{"formula": "AgZnCdTlS4", "sg": "No. 39", "xc": "TASK", "calculated bandgap energy [eV]": 1.3}
{"formula": "In6PBi2Sb3", "sg": "No. 8", "xc": "PBEsol", "V/N [A^3/atom]": 34}
{"formula": "Cs2HAuI6", "sg": "No. 139", "xc": "HSE12", "calculated direct gap E_g,dir [eV]": 1.943}
{"formula": "Mg2GdCu", "sg": "No. 139", "xc": "MACE-MPA-0 (machine-learned potential)", "bulk modulus B_0 [GPa]": 48}
{"formula": "Cu2HgAl2S5", "sg": "No. 8", "xc": "MACE-MPA-0 (machine-learned potential)", "arithmetic mean of the Voigt and Reuss shear moduli [GPa]": 24.55, "VRH Young's modulus [GPa]": 65.61, "ν_H": 0.336, "longitudinal wave velocity of the polycrystalline aggregate [km/s]": 4.741, "polycrystalline transverse sound velocity [km/s]": 2.354, "Debye temperature derived from elastic moduli [K]": 288.3}
{"formula": "CrWN2", "sg": "No. 25", "case": "+1.6% biaxial strain in (001), no Poisson relaxation", "xc": "r2SCAN", "DOS within ~0.2 eV of E_F [states/eV per atom]": 0.679, "Fermi velocity averaged over the Fermi surface [10⁵ m/s]": 3.121, "strain-induced change in total energy [meV/atom]": 13.71, "average in-plane stress (tensile positive) [GPa]": 14.56}
{"formula": "Mo3Rh2Cu3", "sg": "No. 155", "xc": "MACE-MPA-0 (machine-learned potential)", "frequency of the lowest Γ-point optical mode (negative values denote imaginary frequencies) [cm^-1]": 86.37}
{"formula": "Ti3GaN2", "sg": "No. 194", "case": "external pressure of 10 GPa", "xc": "MGGAC", "DOS within ~0.4 eV of E_F [states/eV per atom]": 0.444}
{"formula": "Mn3FeCo4", "sg": "No. 123", "xc": "PBEsol", "frequency of the lowest Γ-point optical mode (negative values denote imaginary frequencies) [cm^-1]": 114.2}
{"formula": "RbKCl2F12", "sg": "R-3", "case": "+2% biaxial strain in the (11-20) plane, other dimensions held", "xc": "PBEsol", "remark": "doubtful: two programs disagree under PBEsol", "average electron effective mass [m₀]": 5.43}
{"formula": "Cs2LiLuI6", "sg": "No. 225", "xc": "PBEsol", "average electron effective mass [m₀]": 0.74}
{"formula": "sodium aluminum tungstate", "sg": "No. 164", "xc": "PBEsol", "median energy of optical transitions [eV]": 7.920}
{"formula": "MgScAlHfO6", "sg": "No. 146", "xc": "EV93", "orientationally averaged effective hole mass (harmonic average) [m₀]": 1.612}
{"formula": "TiIn2AlO6", "sg": "No. 146", "xc": "PBEsol+DMFT", "largest persistent d-electron local moment in the paramagnet [μ_B]": 0.960, "maximum equal-time d-shell moment [μ_B]": 1.335}
{"formula": "Ti6MnCo", "sg": "No. 139", "case": "external pressure of 1.5 GPa", "xc": "r2SCAN", "dilatation ΔV/V [%]": -1.046}
{"formula": "Fe5Ni2", "sg": "C2/m", "xc": "PBEsol", "crystallographic density D_x [g cm⁻³]": 8.557, "⟨d_NN⟩ [Å]": 2.418, "unit cell dimension a [Å]": 8.770, "lattice constant b [Å]": 2.863, "lattice parameter c [Å]": 6.198, "conventional unit-cell parameter β [degrees]": 98.42}
{"formula": "CdZn3O4", "sg": "No. 115", "case": "(001)-plane biaxial strain: -2.25%", "xc": "LDA", "strain-induced change in total energy [meV/atom]": 3.081, "average in-plane stress (tensile positive) [GPa]": -1.831}
{"formula": "FeCoPtNi", "sg": "No. 47", "xc": "PBEsol", "atomic orbital magnetic moment (most magnetic element) [μ_B]": 0.062}
{"formula": "In5AlP4Bi2", "sg": "No. 156", "xc": "r²SCAN+SOC", "DOS within ~0.4 eV of E_F [states/eV per atom]": 0.134}
{"formula": "MgPd6Al", "sg": "P4/mmm", "xc": "r2SCAN", "crystallographic density D_x [g cm⁻³]": 9.641, "⟨d_NN⟩ [Å]": 2.724, "unit cell dimension a [Å]": 3.929, "lattice parameter c [Å]": 7.697, "average Al-site bond length (12 nearest neighbors) [Å]": 2.730}
{"formula": "W3MoO12", "sg": "No. 47", "xc": "PET-MAD-S 1.6 (machine-learned potential)", "V/N [A^3/atom]": 14}
{"formula": "C6H18Cr2N12", "sg": "R-3", "case": "+1.6% uniaxial strain along [1-100]", "xc": "rVV10", "highest spin magnetic moment among all atomic sites [μ_B]": 2.666, "strain-induced change in total energy [meV/atom]": 0.178, "applied uniaxial stress (σ > 0 for tension) [GPa]": 0.414}
{"formula": "Zr2I5Br", "sg": "No. 38", "case": "keeping the Zr2I5Cl lattice", "xc": "rVV10", "ν_H": 0.241}
{"formula": "spinel tricobalt tetraselenide", "sg": "No. 227", "xc": "r2SCAN", "crystallographic density D_x [g cm⁻³]": 6.974, "⟨d_NN⟩ [Å]": 2.285, "unit cell dimension a [Å]": 9.791, "mean first-shell distance at the Co site [Å]": 2.344, "observed": "density = 6.17 g/cm³ (bornhardtite)"}
{"formula": "Fe2Pt2PdNi", "sg": "No. 99", "xc": "PET-OMat-S (machine-learned potential)", "arithmetic mean of the Voigt and Reuss shear moduli [GPa]": 117.7, "VRH Young's modulus [GPa]": 292.6, "single-crystal elastic constant C11 [GPa]": 398.2, "single-crystal elastic constant C12 [GPa]": 66.90, "single-crystal elastic constant C13 [GPa]": 131.7, "single-crystal elastic constant C33 [GPa]": 260.1}
{"formula": "CsK2Cl3", "sg": "No. 164", "xc": "HSE06", "calculated direct gap E_g,dir [eV]": 6.231, "arithmetic mean of the Voigt and Reuss shear moduli [GPa]": 8.24, "VRH Young's modulus [GPa]": 20.93, "single-crystal elastic constant C11 [GPa]": 25.21, "single-crystal elastic constant C12 [GPa]": 8.87, "single-crystal elastic constant C13 [GPa]": 11.40}
{"formula": "GeSi7", "sg": "No. 121", "xc": "HSE06@PBE", "calculated bandgap energy [eV]": 1.0}
{"formula": "B11 TiAu", "sg": "P4/nmm", "case": "+3% biaxial strain in the (110) plane", "xc": "HSE06", "DOS within ~0.2 eV of E_F [states/eV per atom]": 0.405, "Fermi velocity averaged over the Fermi surface [10⁵ m/s]": 5.692}
{"formula": "CsLiZnS2", "sg": "No. 119", "xc": "SCAN+rVV10", "enthalpy of formation [eV per atom]": -1.4}
{"formula": "cesium tin bromide", "sg": "No. 127", "case": "(001)-plane biaxial strain: +3%", "xc": "PBEsol", "strain-induced change in total energy [meV/atom]": 7.776, "average in-plane stress (tensile positive) [GPa]": 1.087}
{"formula": "Fe3SnSe2", "sg": "No. 194", "case": "keeping the Fe3SnTe2 lattice", "xc": "rVV10", "⟨d_NN⟩ [Å]": 2.484, "average Se-site bond length (4 nearest neighbors) [Å]": 2.645}
{"formula": "Ca5S4Se", "sg": "No. 12", "case": "[001]–[010] shear strain: +1.5%", "xc": "r2SCAN", "remark": "doubtful", "average electron effective mass [m₀]": 0.42}